DFT results

* Fe4Rh5Zn in P4/mmm, (110) surface, 8.4 Å film: r2SCAN D(E) averaged from about 0.2 eV below to about 0.2 eV above E_F 0.438 states/eV per atom, DOS spin polarization near E_F -43.69 %, largest single-site spin moment (m_max) 3.488 Bohr magnetons
* (10-10) SmPdZn surface in P-62m, 6.2 Å thick film: PBEsol (remark: doubtful) D(E) averaged from about 0.2 eV below to about 0.2 eV above E_F 3.560 states/eV per atom
* Zr2CoGa in P21/m: r2SCAN D(E) averaged from about 0.2 eV below to about 0.2 eV above E_F 0.697 states/eV per atom
* Mo2CSi in P-6m2: MS-B86bl D(E) averaged from about 0.2 eV below to about 0.2 eV above E_F 0.379 states/eV per atom, mean magnitude of the group velocity on the Fermi surface 4.301 10⁵ m/s
* Mn2Zn5 in C2/c, (100) surface, 11.7 Å film: HISS (remark: not the ground state) D(E) averaged from about 0.2 eV below to about 0.2 eV above E_F 0.291 states/eV per atom, DOS spin polarization near E_F -23.94 %, largest single-site spin moment (m_max) 4.337 Bohr magnetons
* (100) Rh2In5 surface in C2/m, 13.2 Å thick film: PBEsol D(E) averaged from about 0.2 eV below to about 0.2 eV above E_F 0.442 states/eV per atom
* (110) Nb5CrMn4 surface in P4/mmm, 8.6 Å thick film: PBEsol D(E) averaged from about 0.2 eV below to about 0.2 eV above E_F 0.935 states/eV per atom, DOS spin polarization near E_F -12.07 %, largest single-site spin moment (m_max) 1.373 Bohr magnetons
* (101) WMo9 surface in P4/mmm, 9.2 Å thick film: r2SCAN+SOC (remark: doubtful) D(E) averaged from about 0.2 eV below to about 0.2 eV above E_F 0.767 states/eV per atom